Calculated properties

When a neutral selenium-site vacancy (site 3 of 3) in trigonal Na2Nb2SSe3 (space group #156) (32-atom supercell) is calculated with HSE06, the calculated largest Eg near the Fermi energy is 0.785 eV and the calculated ε(lowest unoccupied) − ε(highest occupied) is 0.785 eV.
When the (100) face of tetragonal CuFSeSr (space group #129) (slab thickness = 8.0 Å) is calculated with HSE06, the average nearest-neighbor distance is 2.390 Å, the slab thickness between the outermost nuclei is 7.024 Å and the min. internuclear distance is 2.364 Å.
When a sheet of TaMoS4 (space group Pc) (2 layers) is calculated with LDA, the DOS near EF (about ±0.2 eV) is 0.459 states/eV per atom.
When orthorhombic InTi4 (space group #71) is calculated with PBEsol, the minimum optical phonon frequency ω_min at the Γ point (imaginary modes negative) is 71.92 cm-1.
We ran r²SCAN on the (100) surface of GdCo2B2 (space group I4/mmm) (8.8 Å film) (remark: doubtful) and found that its net spin moment is 1.40 μ_B/atom.
When Ru2Te3 (space group R-3) is calculated with PBEsol, the volume per atom is 21.9 Å³ per atom.
We ran vdW-DF3-opt2 on the (11-20) face of rhombohedral Ba2IP (space group #166) (slab thickness = 11.7 Å) (remark: doubtful: it includes the strain energy of another functional's geometry) and found that its surface energy per unit area is 0.64 J/m^2.
We ran LDA on the (100) face of tetragonal AlBN2 (space group #115) (slab thickness = 12.6 Å) and found that its E_vac − E_VBM is 5.88 eV.
When monoclinic Al4Pt7Sn (space group #8) (near pair) is calculated with r²SCAN, the unit cell dimension a is 10.97 Å, the unit cell dimension b is 7.834 Å, the lattice parameter c is 10.29 Å and the closest separation of the Sn atom pair is 2.983 Å.
We ran LAK on the (10-10) surface of ScAgSe2 (space group P-3m1) (10.0 Å film) (remark: doubtful: it includes the strain energy of another functional's geometry) and found that its surface energy per unit area is 0.55 J/m^2.
When the (010) face of monoclinic InScSe3Zn (space group #11) (slab thickness = 7.8 Å) is calculated with HSEsol, the E_vac − E_CBM is 3.29 eV.
We ran r2SCAN+D3(BJ) on trigonal CdSe24Ta11 (space group #157) and found that its DOS near EF (about ±0.4 eV) is 0.570 states/eV per atom.
We ran r²SCAN on the (100) face of tetragonal CaSi4Sr (space group #119) (slab thickness = 10.8 Å) and found that its surface energy per unit area is 0.85 J/m^2.
When a neutral N vacancy in CaPtN (space group P42/mmc) (24-atom cell, from the pure elements) is calculated with rSCAN (remark: doubtful: it includes the strain energy of another functional's geometry), the formation energy is 1.45 eV.
We ran rev-vdW-DF2 on orthorhombic Ni10Se4SiSn (space group #65) and found that its formation energy from the elements is -0.33 eV/atom.
We ran PBEsol on neutral interstitial neon in monoclinic HfLa2Pt2Zr (space group #15) (24-atom supercell, referenced to the pure elements) and found that its formation energy is 1.91 eV.
We ran PET-OMAD-S (machine-learned potential) on Pd4Au4Bi (space group I4/mmm) (remark: without LO-TO splitting) and found that its highest-frequency Γ mode without LO–TO splitting is 154 cm-1.
When a neutral barium-site vacancy (site 2 of 2) in orthorhombic Ba3O9Ti2Zr (space group #38) (30-atom supercell, referenced to the pure elements) is calculated with PBEsol (remark: doubtful), the formation energy is 9.38 eV.
We ran TM on the (110) face of tetragonal BiHfZr (space group #107) (slab thickness = 10.6 Å) (remark: doubtful: it includes the strain energy of another functional's geometry) and found that its surface energy per unit area is 1.51 J/m^2.
We ran WC on the (001) face of monoclinic NiPt3W (space group #15) (slab thickness = 8.8 Å) (remark: doubtful: it includes the strain energy of another functional's geometry) and found that its surface energy per unit area is 2.48 J/m^2.
When a cadmium dopant on an aluminum site (site 3 of 3) in tetragonal Al5Ir4Nb (space group #123) (1 out of 20) is calculated with r²SCAN, the unit cell dimension a is 2.974 Å, the lattice parameter c is 16.08 Å, the average distance from the dopant site to its 8 nearest neighbors is 2.686 Å and the change in cell volume per atom is 1.205 %.
We ran mBEEF on a neutral iridium-on-gallium antisite defect (12-fold site) in tetragonal Ga5IrZr (space group #123) (28-atom supercell) and found that its DOS near EF (about ±0.4 eV) is 0.284 states/eV per atom.
When orthorhombic CaO2Zn (space group #59) is calculated with PBEsol, the unit cell dimension a is 3.166 Å, the unit cell dimension b is 4.639 Å, the lattice parameter c is 6.267 Å, the density ρ is 4.959 g/cm^3, the average nearest-neighbor distance is 2.164 Å and the average distance between O and its 6 nearest neighbours is 2.261 Å.
When the (001) face of tetragonal CaMg4Pd2 (space group #136) (slab thickness = 11.0 Å) is calculated with r2SCAN+rVV10, the surface energy per unit area is 1.08 J/m^2.